Relaxed structures from a DFT study of the reaction O-H* + Hf(NEtMe)4 → O-Hf(NEtMe)3* + HNEtMe (first ligand exchange) on amorphous Ta2O5 with 4.7 OH per nm²

They can include metastable forms, forms that only their symmetry keeps from distorting, and reference structures, such as a clean host or a free molecule. Many lattices were held, and may come from another functional. Learned potentials proposed many of the starting structures, and made any amorphous part.

A slab (9 C, 35 H, 1 Hf, 3 N, 66 O and 24 Ta atoms), relaxed in r2SCAN+rVV10 with the first 49 atoms held:
138
Lattice="11.1278 0 0 -0.443 11.4116 0 0 0 32.5" pbc="T T F"
H 3.724 9.519 6
H 2.882 7.387 6.176
O 2.842 9.295 6.318
O 2.924 6.495 6.567
H 0.595 9.244 6.573
H 1.854 0.684 7.546
O 0.745 9.534 7.479
H 6.773 5.905 7.679
O 9.882 7.999 7.74
O 7.698 6.181 7.752
O 4.599 10.291 7.785
O 2.536 0.328 8.125
O 4.84 5.154 8.054
Ta 2.679 9.712 8.248
Ta 3.183 6.081 8.387
O 7.596 0.341 8.471
O 9.711 10.951 8.577
H 5.228 4.593 8.747
O 1.61 5.16 8.701
O 10.525 2.332 8.774
O 10.202 5.142 8.752
Ta 9.133 6.652 8.841
O 3.209 7.957 8.753
Ta 5.841 0.005 9.033
O 1.934 2.64 8.963
Ta 10.502 9.309 9.037
O 4.866 1.625 9.154
Ta 9.224 1.087 9.33
Ta 0.371 3.85 9.551
O 7.918 2.576 9.663
O 1.227 9.525 9.707
Ta 3.028 1.444 9.814
O 8.508 8.423 9.819
O 3.427 10.754 9.916
O -0.254 7.551 10.129
O 3.652 5.793 10.381
O 8.093 5.995 10.474
O 5.946 4.169 10.618
O 5.814 10.594 10.649
Ta 7.89 4.029 10.814
O 9.86 3.814 10.904
O 9.649 0.663 11.041
O 5.704 8.032 10.97
O 10.435 9.963 11.014
O 1.763 1.004 11.234
O 3.557 2.826 11.165
O 1.224 3.877 11.188
Ta 7.494 7.897 11.373
O 2.809 8.551 11.393
Ta 0.815 8.454 11.531
Ta 4.331 4.611 11.554
Ta 4.385 9.514 11.619
Ta 0.226 0.004 12.224
O 1.217 6.752 12.372
O 7.706 9.409 12.47
O 3.758 11.207 12.506
O -0.042 2.034 12.555
O 8.01 3.512 12.59
Ta 1.957 2.706 12.719
O 10.213 8.101 12.71
O 0.995 9.992 12.724
O 5.381 5.512 12.887
Ta 10.041 3.597 12.976
O 2.927 4.582 12.96
O 9.969 5.436 12.995
O 7.703 6.824 13.004
O 4.842 9.004 13.337
O 3.56 2.265 13.691
O 9.691 11.115 13.696
O 1.606 0.868 13.767
O 0.797 3.924 13.85
Ta 1.734 5.855 13.953
Ta 3.453 0.34 14.084
Ta 9.644 7.031 14.08
O 3.096 7.099 14.189
Ta 8.181 10.164 14.169
Ta 6.493 5.946 14.336
O 6.694 11.313 14.253
O 9.401 3.155 14.746
O 0.16 6.687 14.895
O 8.653 8.491 14.977
O 2.871 10.027 14.982
O 8.34 5.672 15.166
Ta 3.991 8.497 15.157
O 6.282 4.291 15.277
O 5.665 7.24 15.282
O 4.795 0.751 15.471
Ta 8.023 3.749 15.876
O 2.228 5.3 15.881
Ta 6.504 0.324 16.087
O 5.43 9.678 16.106
H 1.552 4.68 16.192
O 7.987 10.758 16.184
O 7.336 2.024 16.251
H 6.059 9.083 16.535
O 3.348 7.814 16.744
H 8.383 10.31 16.937
H 4.679 3.074 16.983
H 0.734 7.98 17.13
H 2.968 3.347 17.284
H 10.371 6.008 17.364
O 8.619 4.146 17.608
C 3.96 3.414 17.742
H 6.456 6.388 17.711
H 10.3 8.395 17.816
H 9.061 4.945 17.924
Hf 2.853 6.222 17.91
O 6.312 0.118 17.978
C 0.098 7.846 18.013
H 0.137 3.645 18.14
N 4.258 4.77 18.185
C -0.209 6.376 18.261
H 6.187 4.022 18.455
N 0.971 5.581 18.501
H 5.462 10.815 18.478
H 3.982 2.697 18.578
H 3.818 9.232 18.573
C 6.262 6.143 18.762
C 0.656 4.233 18.921
C 5.541 4.809 18.874
H 0.599 8.295 18.874
H 10.226 6.295 19.124
H 1.565 3.689 19.193
H 5.659 6.946 19.19
H 7.218 6.104 19.295
N 3.289 7.451 19.507
C 3.709 8.827 19.584
H -0.004 4.228 19.805
H 5.421 4.547 19.94
H 4.677 8.932 20.115
H 2.993 9.472 20.118
H 3.059 5.742 20.685
C 3.124 6.833 20.817
H 0.988 7.06 21.019
H 4.03 7.005 21.426
C 1.891 7.299 21.587
H 1.911 8.376 21.768
H 1.828 6.8 22.559

A slab (9 C, 35 H, 1 Hf, 3 N, 66 O and 24 Ta atoms), relaxed in r2SCAN+rVV10 with the first 49 atoms held:
138
Lattice="11.1278 0 0 -0.443 11.4116 0 0 0 32.5" pbc="T T F"
H 3.724 9.519 6
H 2.882 7.387 6.176
O 2.842 9.295 6.318
O 2.924 6.495 6.567
H 0.595 9.244 6.573
H 1.854 0.684 7.546
O 0.745 9.534 7.479
H 6.773 5.905 7.679
O 9.882 7.999 7.74
O 7.698 6.181 7.752
O 4.599 10.291 7.785
O 2.536 0.328 8.125
O 4.84 5.154 8.054
Ta 2.679 9.712 8.248
Ta 3.183 6.081 8.387
O 7.596 0.341 8.471
O 9.711 10.951 8.577
H 5.228 4.593 8.747
O 1.61 5.16 8.701
O 10.525 2.332 8.774
O 10.202 5.142 8.752
Ta 9.133 6.652 8.841
O 3.209 7.957 8.753
Ta 5.841 0.005 9.033
O 1.934 2.64 8.963
Ta 10.502 9.309 9.037
O 4.866 1.625 9.154
Ta 9.224 1.087 9.33
Ta 0.371 3.85 9.551
O 7.918 2.576 9.663
O 1.227 9.525 9.707
Ta 3.028 1.444 9.814
O 8.508 8.423 9.819
O 3.427 10.754 9.916
O -0.254 7.551 10.129
O 3.652 5.793 10.381
O 8.093 5.995 10.474
O 5.946 4.169 10.618
O 5.814 10.594 10.649
Ta 7.89 4.029 10.814
O 9.86 3.814 10.904
O 9.649 0.663 11.041
O 5.704 8.032 10.97
O 10.435 9.963 11.014
O 1.763 1.004 11.234
O 3.557 2.826 11.165
O 1.224 3.877 11.188
Ta 7.494 7.897 11.373
O 2.809 8.551 11.393
Ta 0.815 8.453 11.531
Ta 4.331 4.612 11.554
Ta 4.385 9.514 11.619
Ta 0.226 0.003 12.225
O 1.216 6.75 12.368
O 7.705 9.408 12.471
O 3.757 11.205 12.507
O -0.042 2.034 12.555
O 8.011 3.514 12.591
Ta 1.958 2.705 12.718
O 10.213 8.101 12.711
O 0.995 9.991 12.724
O 5.381 5.517 12.883
Ta 10.042 3.596 12.976
O 2.927 4.581 12.958
O 9.974 5.435 12.999
O 7.706 6.823 13.003
O 4.84 9.003 13.337
O 3.559 2.262 13.691
O 9.689 11.114 13.696
O 1.604 0.866 13.768
O 0.799 3.921 13.851
Ta 1.732 5.853 13.951
Ta 3.451 0.337 14.085
Ta 9.647 7.031 14.083
O 3.092 7.099 14.184
Ta 8.18 10.162 14.171
Ta 6.494 5.947 14.333
O 6.691 11.308 14.254
O 9.402 3.155 14.747
O 0.165 6.694 14.897
O 8.653 8.489 14.978
O 2.869 10.024 14.984
O 8.34 5.671 15.163
Ta 3.99 8.493 15.155
O 6.281 4.289 15.267
O 5.666 7.242 15.278
O 4.792 0.749 15.471
Ta 8.019 3.747 15.872
O 2.239 5.281 15.868
Ta 6.501 0.322 16.088
H 1.604 4.604 16.143
O 5.423 9.676 16.111
O 7.334 2.021 16.25
O 7.983 10.754 16.186
H 6.053 9.083 16.54
O 3.343 7.798 16.737
H 8.381 10.309 16.94
H 4.687 3.092 16.968
H 0.684 8.065 17.219
H 2.971 3.323 17.268
H 10.34 6.067 17.303
O 8.602 4.157 17.605
C 3.959 3.412 17.728
H 6.384 6.441 17.674
H 0.166 3.685 17.813
H 9.041 4.961 17.913
Hf 2.817 6.223 17.907
H 10.236 8.426 17.912
O 6.307 0.118 17.979
C 0.036 7.872 18.083
N 4.228 4.771 18.178
C 10.866 6.387 18.23
H 6.18 4.067 18.392
N 0.919 5.587 18.444
H 3.711 9.232 18.511
H 5.446 10.82 18.475
H 3.997 2.69 18.56
C 0.603 4.198 18.694
C 6.211 6.184 18.725
C 5.525 4.831 18.838
H 1.496 3.641 18.992
H 0.525 8.264 18.978
H 10.158 6.248 19.074
H 7.174 6.166 19.246
H 5.595 6.969 19.172
H -0.134 4.088 19.506
N 3.172 7.481 19.511
C 3.632 8.85 19.533
H 5.439 4.548 19.902
H 4.617 8.97 20.021
H 2.933 9.502 20.085
H 2.307 6.035 20.738
C 2.794 7.014 20.838
H 2.03 7.69 21.268
H 4.711 6.199 21.443
C 3.953 6.889 21.824
H 4.434 7.853 22.01
H 3.597 6.509 22.786

A slab (9 C, 35 H, 1 Hf, 3 N, 66 O and 24 Ta atoms), relaxed in r2SCAN+rVV10 with the first 49 atoms held:
138
Lattice="11.1278 0 0 -0.443 11.4116 0 0 0 32.5" pbc="T T F"
H 3.724 9.519 6
H 2.882 7.387 6.176
O 2.842 9.295 6.318
O 2.924 6.495 6.567
H 0.595 9.244 6.573
H 1.854 0.684 7.546
O 0.745 9.534 7.479
H 6.773 5.905 7.679
O 9.882 7.999 7.74
O 7.698 6.181 7.752
O 4.599 10.292 7.785
O 2.536 0.328 8.125
O 4.84 5.154 8.054
Ta 2.679 9.712 8.248
Ta 3.183 6.081 8.387
O 7.596 0.341 8.471
O 9.711 10.951 8.577
H 5.228 4.592 8.747
O 1.61 5.16 8.701
O 10.525 2.332 8.774
O 10.202 5.142 8.752
Ta 9.133 6.652 8.841
O 3.209 7.957 8.753
Ta 5.841 0.005 9.033
O 1.934 2.64 8.963
Ta 10.502 9.309 9.037
O 4.866 1.625 9.154
Ta 9.224 1.087 9.33
Ta 0.372 3.85 9.551
O 7.918 2.576 9.663
O 1.227 9.526 9.707
Ta 3.028 1.444 9.814
O 8.508 8.423 9.819
O 3.427 10.754 9.916
O -0.254 7.551 10.128
O 3.652 5.792 10.381
O 8.093 5.994 10.474
O 5.946 4.169 10.618
O 5.814 10.594 10.649
Ta 7.89 4.029 10.814
O 9.86 3.814 10.904
O 9.649 0.663 11.041
O 5.704 8.032 10.97
O 10.435 9.963 11.014
O 1.763 1.004 11.234
O 3.557 2.826 11.165
O 1.224 3.877 11.188
Ta 7.494 7.897 11.373
O 2.809 8.551 11.393
Ta 4.331 4.617 11.558
Ta 0.796 8.43 11.558
Ta 4.369 9.526 11.571
Ta -0.239 11.409 12.236
O 1.258 6.774 12.44
O -0.038 2.035 12.536
O 7.723 9.394 12.469
O 3.77 11.158 12.518
O 8.002 3.519 12.595
Ta 1.954 2.712 12.71
O 10.229 8.078 12.731
O 0.986 9.995 12.723
O 5.371 5.56 12.859
Ta 10.044 3.582 12.987
O 2.932 4.581 12.974
O 9.985 5.424 12.961
O 7.712 6.809 12.987
O 4.885 8.986 13.331
O 3.574 2.233 13.646
O 9.638 11.133 13.689
O 1.583 0.873 13.787
O 0.799 3.916 13.854
Ta 1.76 5.834 14.04
Ta 3.424 0.335 14.078
Ta 9.648 6.973 14.082
Ta 8.158 10.125 14.2
Ta 6.505 5.935 14.317
O 3.082 7.148 14.302
O 6.535 11.06 14.291
O 9.402 3.099 14.731
O 0.145 6.621 14.93
O 2.84 9.973 14.916
O 8.663 8.452 14.952
Ta 4.112 8.578 15.046
O 8.32 5.597 15.12
O 6.207 4.257 15.2
O 5.72 7.255 15.273
O 4.679 0.703 15.527
Ta 7.908 3.604 15.782
O 2.343 5.307 15.876
O 7.246 1.89 16.037
Ta 6.369 0.125 16.151
O 7.925 10.7 16.203
H 1.829 4.661 16.371
O 5.148 9.636 16.433
H 3.012 6.862 16.708
O 3.465 7.732 16.802
H 7.382 8.216 16.924
H 8.321 10.247 16.956
H 4.776 5.603 17.36
H 2.832 10.708 17.403
H 9.704 8.644 17.524
O 8.353 4.03 17.572
H 8.02 6.766 17.674
C 7.73 7.811 17.877
O 6.341 0.288 18.029
H 4.582 4.053 18.145
H 8.146 3.438 18.304
C 4.759 5.115 18.34
C 8.974 8.574 18.338
C 2.306 10.525 18.345
H 1.401 11.137 18.338
Hf 4.741 8.426 18.354
H 1.989 9.475 18.364
H 5.381 11.061 18.63
H 8.711 9.583 18.688
H 5.746 5.224 18.795
H 2.678 5.448 18.793
N 6.63 7.845 18.829
C 3.664 5.66 19.249
H 9.472 8.077 19.174
H 3.861 0.532 19.532
C 3.176 10.867 19.541
N 3.766 7.081 19.561
N 4.414 10.089 19.558
H 7.474 6.244 19.925
C 6.99 7.222 20.092
H 3.678 5.088 20.194
H 1.751 7.205 20.225
H 2.617 10.687 20.474
C 2.779 7.426 20.564
H 6.099 7.064 20.702
H 7.696 7.834 20.673
H 2.826 8.487 20.816
H 6.091 9.752 20.787
C 5.139 10.285 20.811
H 5.35 11.352 20.98
H 2.933 6.852 21.493
H 4.557 9.921 21.67

A slab (9 C, 35 H, 1 Hf, 3 N, 66 O and 24 Ta atoms), relaxed in r2SCAN+rVV10 with the first 49 atoms held:
138
Lattice="11.1278 0 0 -0.443 11.4116 0 0 0 32.5" pbc="T T F"
H 3.724 9.519 6
H 2.882 7.387 6.176
O 2.842 9.295 6.318
O 2.924 6.495 6.567
H 0.595 9.244 6.573
H 1.854 0.684 7.546
O 0.745 9.534 7.479
H 6.773 5.905 7.679
O 9.882 7.999 7.74
O 7.698 6.181 7.752
O 4.599 10.291 7.785
O 2.536 0.328 8.125
O 4.84 5.154 8.054
Ta 2.679 9.712 8.248
Ta 3.183 6.081 8.387
O 7.596 0.341 8.471
O 9.711 10.951 8.577
H 5.228 4.593 8.747
O 1.61 5.16 8.701
O 10.525 2.332 8.774
O 10.202 5.142 8.752
Ta 9.133 6.652 8.841
O 3.209 7.957 8.753
Ta 5.841 0.005 9.033
O 1.934 2.64 8.963
Ta 10.502 9.309 9.037
O 4.866 1.625 9.154
Ta 9.224 1.087 9.33
Ta 0.371 3.85 9.551
O 7.918 2.576 9.663
O 1.227 9.525 9.707
Ta 3.028 1.444 9.814
O 8.508 8.423 9.819
O 3.427 10.754 9.916
O -0.254 7.551 10.129
O 3.652 5.793 10.381
O 8.093 5.995 10.474
O 5.946 4.169 10.618
O 5.814 10.594 10.649
Ta 7.89 4.029 10.814
O 9.86 3.814 10.904
O 9.649 0.663 11.041
O 5.704 8.032 10.97
O 10.435 9.963 11.014
O 1.763 1.004 11.234
O 3.557 2.826 11.165
O 1.224 3.877 11.188
Ta 7.494 7.897 11.373
O 2.809 8.551 11.393
Ta 0.817 8.425 11.544
Ta 4.328 4.611 11.556
Ta 4.378 9.52 11.61
Ta -0.208 11.404 12.217
O 1.226 6.735 12.378
O 7.716 9.414 12.457
O 3.763 11.214 12.509
O -0.046 2.027 12.55
O 8.004 3.513 12.591
Ta 1.945 2.714 12.711
O 10.233 8.103 12.738
O 1.003 9.986 12.72
O 5.379 5.503 12.9
Ta 10.04 3.589 12.974
O 2.922 4.598 12.96
O 9.957 5.439 12.991
O 7.702 6.834 13.005
O 4.831 9.017 13.345
O 3.554 2.293 13.708
O 9.703 11.113 13.697
O 1.616 0.875 13.763
O 0.78 3.927 13.813
Ta 1.725 5.837 14.011
Ta 3.464 0.371 14.083
Ta 9.653 7.012 14.087
O 3.012 7.227 14.175
Ta 8.194 10.159 14.159
O 6.69 11.293 14.236
Ta 6.484 5.966 14.343
O 9.414 3.159 14.744
O 0.165 6.641 14.942
O 8.644 8.479 14.962
O 2.868 10.077 15.026
O 8.336 5.69 15.146
Ta 3.972 8.539 15.127
O 6.267 4.349 15.347
O 5.644 7.266 15.275
O 4.804 0.784 15.471
H 3.096 4.531 15.833
O 2.412 5.207 15.761
Ta 8.04 3.772 15.875
Ta 6.519 0.341 16.061
O 5.406 9.695 16.127
O 7.332 2.034 16.206
O 7.992 10.752 16.165
H 6.105 9.09 16.409
H 3.004 6.855 16.729
O 3.34 7.772 16.766
H 8.411 10.318 16.915
H 0.448 6.618 17.347
H -0.244 8.797 17.384
O 8.649 4.171 17.558
H 9.143 8.573 17.571
H 7.147 6.664 17.924
O 6.378 0.155 17.973
C 10.055 8.893 18.09
H 0.323 5.08 18.177
C 0.348 6.169 18.34
H 5.478 8.493 18.405
H 9.976 9.952 18.366
H 5.603 10.78 18.414
H 5.583 6.101 18.501
C 6.494 6.637 18.816
H 1.262 6.387 18.914
N 10.281 6.61 19.055
C 6.122 8.072 19.184
Hf 8.951 5.123 19.305
C 10.255 8.032 19.336
H 7.015 8.693 19.311
H 0.065 8.328 19.835
H 7.816 2.822 19.885
N 7.174 5.892 19.874
H 9.443 8.226 20.045
H 5.551 8.103 20.115
H 9.124 1.728 20.331
C 8.609 2.653 20.631
N 9.521 3.788 20.707
H 5.394 5.124 20.716
H 0.902 4.919 20.816
C 6.337 5.606 21.021
H 0.003 2.666 21.442
H 8.107 2.468 21.593
H 6.076 6.509 21.589
C 10.567 3.583 21.685
H 6.861 4.932 21.703
C 0.393 4.759 21.77
H -0.14 5.679 22.023
H 1.153 4.579 22.535
H 10.111 3.403 22.674

A slab (12 C, 44 H, 1 Hf, 4 N, 66 O and 24 Ta atoms), relaxed in r2SCAN+rVV10 with the first 49 atoms held:
151
Lattice="11.1278 0 0 -0.443 11.4116 0 0 0 30" pbc="T T F"
H 3.724 9.519 6
H 2.882 7.387 6.176
O 2.842 9.295 6.318
O 2.924 6.495 6.567
H 0.595 9.244 6.573
H 1.854 0.684 7.546
O 0.745 9.534 7.479
H 6.773 5.905 7.679
O 9.882 7.999 7.74
O 7.698 6.181 7.752
O 4.599 10.291 7.785
O 2.536 0.328 8.125
O 4.84 5.154 8.054
Ta 2.679 9.712 8.248
Ta 3.183 6.081 8.387
O 7.596 0.341 8.471
O 9.711 10.951 8.577
H 5.228 4.593 8.747
O 1.61 5.16 8.701
O 10.525 2.332 8.774
O 10.202 5.142 8.752
Ta 9.133 6.652 8.841
O 3.209 7.957 8.753
Ta 5.841 0.005 9.033
O 1.934 2.64 8.963
Ta 10.502 9.309 9.037
O 4.866 1.625 9.154
Ta 9.224 1.087 9.33
Ta 0.371 3.85 9.551
O 7.918 2.576 9.663
O 1.227 9.525 9.707
Ta 3.028 1.444 9.814
O 8.508 8.423 9.819
O 3.427 10.754 9.916
O -0.254 7.551 10.129
O 3.652 5.793 10.381
O 8.093 5.995 10.474
O 5.946 4.169 10.618
O 5.814 10.594 10.649
Ta 7.89 4.029 10.814
O 9.86 3.814 10.904
O 9.649 0.663 11.041
O 5.704 8.032 10.97
O 10.435 9.963 11.014
O 1.763 1.004 11.234
O 3.557 2.826 11.165
O 1.224 3.877 11.188
Ta 7.494 7.897 11.373
O 2.809 8.551 11.393
Ta 4.33 4.606 11.548
Ta 0.826 8.451 11.53
Ta 4.389 9.517 11.64
Ta -0.209 11.409 12.222
O 1.217 6.723 12.34
O 7.724 9.419 12.448
O 3.766 11.236 12.51
O -0.045 2.031 12.558
O 8.013 3.503 12.586
Ta 1.951 2.709 12.716
O 1.008 9.994 12.717
O 10.253 8.113 12.755
O 5.383 5.492 12.896
Ta 10.052 3.608 12.961
O 2.929 4.6 12.957
O 9.931 5.449 12.965
O 7.694 6.834 13.01
O 4.832 9.027 13.353
O 3.549 2.311 13.725
O 9.713 11.101 13.705
O 1.625 0.876 13.754
O 0.796 3.934 13.833
Ta 1.752 5.879 13.942
Ta 3.481 0.379 14.093
Ta 9.648 7.017 14.086
O 2.99 7.258 14.167
Ta 8.186 10.162 14.158
O 6.7 11.313 14.249
Ta 6.48 5.956 14.337
O 9.408 3.168 14.736
O 0.156 6.573 14.889
O 8.585 8.47 14.948
O 2.882 10.106 15.038
O 8.336 5.681 15.158
Ta 3.945 8.531 15.227
O 6.288 4.319 15.315
O 5.576 7.199 15.298
O 4.841 0.803 15.469
O 2.48 5.325 15.817
Ta 8.056 3.767 15.877
H 2.492 4.369 15.949
Ta 6.537 0.344 16.086
H -0.322 8.708 16.128
O 5.45 9.687 16.124
O 8.014 10.772 16.172
O 7.361 2.05 16.274
H 0.591 3.899 16.344
H 1.392 1.542 16.397
H 6.14 9.099 16.46
H 2.777 2.629 16.575
H 1.316 9.137 16.591
O 3.241 7.869 16.778
H 8.493 10.398 16.92
H 4.793 5.927 16.968
C 0.355 8.825 16.997
C 1.847 2.294 17.053
H -0.318 10.865 17.221
C 0.858 3.442 17.302
H 9.636 6.949 17.323
H 7.017 7.096 17.315
H 4.565 3.708 17.535
O 8.694 4.208 17.591
H -0.073 2.991 17.681
N 0.516 7.548 17.664
H 9.35 4.899 17.768
C -0.198 9.974 17.846
Hf 2.203 6.349 17.884
O 6.32 0.152 17.982
H 2.133 1.805 17.989
N 4.6 5.768 17.957
C 10.377 7.048 18.146
N 1.313 4.462 18.246
H 6.085 4.248 18.272
C 4.997 4.385 18.273
H 9.956 9.735 18.292
C 6.849 6.892 18.378
H 5.446 10.842 18.446
H 4.873 7.741 18.545
H 7.403 5.988 18.636
H 10.52 6.074 18.628
C 5.37 6.784 18.716
H 0.476 10.232 18.667
H 9.905 7.697 18.902
H 7.29 7.714 18.951
H 3.064 9.499 19.067
H 4.622 4.105 19.259
C 0.993 4.017 19.598
H -0.074 3.746 19.683
H 5.257 6.55 19.775
H 1.564 3.124 19.902
N 2.427 6.916 19.873
H 0.999 8.446 19.908
C 2.933 9.346 20.145
H 1.189 4.803 20.325
C 1.95 8.2 20.387
H 3.516 5.244 20.56
H 3.912 9.123 20.582
H 2.573 10.282 20.586
C 3.112 6.193 20.924
H 3.947 6.762 21.367
H 1.754 8.114 21.468
H 2.43 5.951 21.757

A slab (12 C, 44 H, 1 Hf, 4 N, 66 O and 24 Ta atoms), relaxed in r2SCAN+rVV10 with the first 49 atoms held:
151
Lattice="11.1278 0 0 -0.443 11.4116 0 0 0 30" pbc="T T F"
H 3.724 9.519 6
H 2.882 7.387 6.176
O 2.842 9.295 6.318
O 2.924 6.495 6.567
H 0.595 9.244 6.573
H 1.854 0.684 7.546
O 0.745 9.534 7.479
H 6.773 5.905 7.679
O 9.882 7.999 7.74
O 7.698 6.181 7.752
O 4.599 10.291 7.785
O 2.536 0.328 8.125
O 4.84 5.154 8.054
Ta 2.679 9.712 8.248
Ta 3.183 6.081 8.387
O 7.596 0.341 8.471
O 9.711 10.951 8.577
H 5.228 4.593 8.747
O 1.61 5.16 8.701
O 10.525 2.332 8.774
O 10.202 5.142 8.752
Ta 9.133 6.652 8.841
O 3.209 7.957 8.753
Ta 5.841 0.005 9.033
O 1.934 2.64 8.963
Ta 10.502 9.309 9.037
O 4.866 1.625 9.154
Ta 9.224 1.087 9.33
Ta 0.371 3.85 9.551
O 7.918 2.576 9.663
O 1.227 9.525 9.707
Ta 3.028 1.444 9.814
O 8.508 8.423 9.819
O 3.427 10.754 9.916
O -0.254 7.551 10.129
O 3.652 5.793 10.381
O 8.093 5.995 10.474
O 5.946 4.169 10.618
O 5.814 10.594 10.649
Ta 7.89 4.029 10.814
O 9.86 3.814 10.904
O 9.649 0.663 11.041
O 5.704 8.032 10.97
O 10.435 9.963 11.014
O 1.763 1.004 11.234
O 3.557 2.826 11.165
O 1.224 3.877 11.188
Ta 7.494 7.897 11.373
O 2.809 8.551 11.393
Ta 4.331 4.613 11.549
Ta 0.825 8.45 11.532
Ta 4.39 9.509 11.642
Ta 0.227 0 12.222
O 1.224 6.73 12.355
O 7.722 9.417 12.449
O 3.756 11.212 12.519
O -0.045 2.033 12.552
O 8.015 3.507 12.589
Ta 1.955 2.7 12.715
O 10.251 8.11 12.748
O 1.007 9.996 12.716
O 5.369 5.558 12.864
Ta 10.051 3.605 12.97
O 2.935 4.582 12.965
O 9.949 5.445 12.977
O 7.71 6.835 13
O 4.829 8.998 13.355
O 3.546 2.274 13.719
O 9.697 11.114 13.698
O 1.604 0.868 13.764
O 0.801 3.922 13.843
Ta 1.741 5.857 13.95
Ta 3.449 0.341 14.095
Ta 9.652 7.023 14.091
O 3.032 7.178 14.193
Ta 8.178 10.165 14.159
O 6.667 11.284 14.241
Ta 6.483 5.975 14.31
O 9.416 3.18 14.752
O 0.159 6.603 14.894
O 8.602 8.48 14.951
O 2.87 10.057 15.035
O 8.32 5.683 15.149
O 6.27 4.286 15.187
Ta 3.956 8.498 15.228
O 5.607 7.198 15.319
O 4.798 0.771 15.48
Ta 8.002 3.761 15.837
O 2.371 5.274 15.851
H 2.23 4.331 16.003
Ta 6.507 0.325 16.077
O 5.438 9.672 16.138
O 7.336 2.032 16.218
H -0.049 8.778 16.153
O 7.995 10.78 16.163
H 0.762 1.713 16.496
H 6.129 9.084 16.47
H 0.302 4.134 16.59
H 2.307 2.559 16.655
H 4.562 5.574 16.753
O 3.275 7.813 16.783
H 8.491 10.433 16.914
H 1.396 9.244 17.032
H 4.267 3.412 17.055
H 9.667 6.966 17.145
C 1.357 2.345 17.165
C 0.395 8.828 17.169
C 0.583 3.619 17.52
H 10.689 10.797 17.494
O 8.46 4.25 17.596
H 5.877 3.738 17.669
N 0.514 7.494 17.729
H 9.041 4.995 17.814
N 4.528 5.365 17.751
C 4.811 3.912 17.861
H 6.548 6.042 17.856
Hf 2.251 6.339 17.925
O 6.317 0.169 17.975
H 10.763 3.305 17.984
C 10.343 6.937 18.027
C 10.689 9.818 17.985
H 1.607 1.767 18.061
H 9.651 9.478 18.095
N 1.27 4.548 18.413
H 10.476 5.9 18.353
C 5.591 6.171 18.375
H 5.301 7.222 18.359
H 5.475 10.87 18.486
H 9.813 7.463 18.838
H 4.169 9.295 18.751
H -0.046 9.947 18.998
H 4.695 2.224 19.157
C 4.465 3.292 19.197
H 3.405 3.415 19.422
H 5.722 5.867 19.413
H 1.846 8.873 19.409
C 0.987 4.199 19.799
N 2.84 7.077 19.768
C 3.897 9.352 19.812
H 5.057 3.719 20.011
H -0.096 4.239 20.009
C 2.648 8.493 20.047
H 1.316 3.179 20.06
H 3.701 10.398 20.074
H 4.745 9.009 20.414
H 1.477 4.892 20.485
H 3.691 5.366 20.637
C 3.519 6.42 20.861
H 4.498 6.867 21.101
H 2.309 8.625 21.09
H 2.919 6.465 21.787
